DFT results

Calculations on cubic ordered CdTe0.75Se0.25 (P-43m) with bond-order (force field) yield a highest Γ-point phonon frequency of the simulation cell of 204.4 cm^-1 and an enthalpy of mixing ΔH_mix from the F-43m end members CdSe and CdTe of 9.449 meV/atom.
With PBEsol, we obtain for cubic CrNi2S4 (Fd-3m) a theoretical density of 4.819 g/cm3, an average nearest-neighbor distance of 2.171 Å, a lattice parameter a of 9.362 Å and an average distance d_avg from Cr to the 4 nearest atoms of 2.126 Å.
With PBE+D3(BJ), we obtain for a sheet of monoclinic HfSnSe2Te2 (Pm) (1-layer slab) a ΔH_f of -0.52 eV atom⁻¹.
Calculations on cubic ordered Na0.25Li0.75F (Pm-3m) with PBEsol yield an atomic volume of 9.5 Å3/atom.
With WC, we obtain for the (11-20) facet of rhombohedral ScVC2 (R-3m) (film 4.6 angstroms in thickness) an E_vac − E_F of 3.74 eV.
Calculations on monoclinic YScN2 (C2/m) with LDA (remark: doubtful: it includes the strain energy of another functional's geometry) yield a ΔH_f of -2.39 eV atom⁻¹.
With PET-OMAD-S+D3(BJ) (machine-learned potential), we obtain for In3Ga5Te2Se2S4 (P3m1) a bulk elastic modulus of 39 GPa.
With PET-OMat-S (machine-learned potential), we obtain for zinc-blende Si0.5Ge0.5 (F-43m) a VRH shear modulus G of 53.45 GPa, a Young's modulus E in the Hill approximation of 128.7 GPa, an elastic stiffness c11 of 125.2 GPa, an elastic stiffness c12 of 45.94 GPa and an elastic stiffness c44 of 65.34 GPa.
Calculations on a neutral Pb-site vacancy in rhombohedral PbF2 (R-3m) (24-atom supercell at -3% equibiaxial strain parallel to (111), Pb-rich growth conditions) with PBEsol (remark: doubtful) yield an energy of formation of 4.81 eV.
With PBEsol, we obtain for the (100) facet of orthorhombic Rh3Te2 (Cmcm) (film 7.4 angstroms in thickness) a surface energy σ of 0.96 J m-2.
Calculations on the (010) facet of monoclinic GaAl3As3Sb (Cm) (film 8.1 angstroms in thickness) with MACE-MPA-0+D3(BJ) (machine-learned potential) yield a surface energy σ of 0.80 J m-2.
With mBJ, we obtain for Sb substituting for Sn (site 2 of 2) in Sn3GeO8 (Immm) (1 in 6) a calculated largest eigenvalue gap in the neighborhood of the Fermi level of 1.568 eV and a calculated occupied-unoccupied gap of 0.000 eV.